Calculated properties

Compound & Case & Theory & Remark & Integrated spin magnetization in the atom's Voronoi volume [electrons] \\
\hline
ferroelectric orthorhombic hafnia & substitutional aluminum on the hafnium site complexed with substitutional scandium on the hafnium site (AlHf–ScHf), charge -1, spin 1/2, about C1 symmetry, nucleus: Hf with 7 O at 2.05 to 2.25 Å, 3.61 Å from the atom with the most spin & PBEsol on HSE06 geometries & this charge is never the stable one; the electron may be partly the host's own & 0.000 \\